Computed values

PET-OMat-S (machine-learned potential) predicts that Co3V2 [#139] has an enthalpy of formation of -0.1 eV per atom.

MACE-MPA-0+D3(BJ) (machine-learned potential) predicts that ordered In0.5Ga0.5S0.5Se0.5 [#186] has an enthalpy of formation of -0.6 eV per atom.

MACE-MPA-0+D3(BJ) (machine-learned potential) gives BaSrTaNbO7 [P1] (remark: doubtful: it relaxed to a cell whose proportions differ from the given one's by over 8%) an enthalpy of formation of -3.1 eV per atom.

r2SCAN meta-GGA gives Heusler SnPd2Y an enthalpy of formation of -0.9 eV per atom.

rMS-RPBEl predicts that TaZr2HfN4 [#10] (remark: doubtful: it includes the strain energy of another functional's geometry) has an enthalpy of formation of -1.4 eV per atom.

PET-OMat-S (machine-learned potential) predicts that mercury(II) cyanamide [#122] has an enthalpy of formation of 0.4 eV per atom. When HgCN2 (phase not stated) is measured, the formation enthalpy is 276 kJ/mol, or 0.715 eV/atom (298 K).

LAK gives Rh2Ru4TiTa [#123] (remark: doubtful: it includes the strain energy of another functional's geometry) an enthalpy of formation of -0.3 eV per atom.

RPA@r2SCAN predicts that PtW5 [#65] (remark: doubtful: it includes the strain energy of another functional's geometry) has an enthalpy of formation of 0.1 eV per atom.

TM gives SnCuPdHf [#216] an enthalpy of formation of -0.5 eV per atom.

AM05 gives CdSr2As2 [#36] (remark: doubtful: it includes the strain energy of another functional's geometry) an enthalpy of formation of -0.9 eV per atom.

DFT (PBEsol) predicts that BaZrP2 [R-3m] has an enthalpy of formation of -1.2 eV per atom.

PET-OMAD-S (machine-learned potential) gives ordered Sc0.5Al0.5N [#166] an enthalpy of formation of -1.7 eV per atom.

DFT (PBEsol) predicts that Cu8Ni [#139] has an enthalpy of formation of 0.0 eV per atom.

DFT (PBEsol) gives Al3Ir4Hf [#123] an enthalpy of formation of -0.9 eV per atom.

DFT-LDA predicts that ordered Ga0.2Al0.8P0.2As0.8 [#44] has an enthalpy of formation of -0.5 eV per atom.

optB88-vdW gives BaSr3Zn2 [P4mm] an enthalpy of formation of -0.2 eV per atom.